Simulation summary

- CHOH* dissociation into CH* and OH* on the Al/Ru-terminated RuAl(110) surface: harmonic transition-state theory on RPBE//rev-vdW-DF2 log10(k_1/s⁻¹), forward step, T = 200 °C 12.9, log10(k_1/s⁻¹), forward step, T = 300 °C 12.9, log10(k_1/s⁻¹), forward step, T = 400 °C 12.9, log10 of the reverse reaction rate per site in s⁻¹ at unit coverages and 300 °C 3.0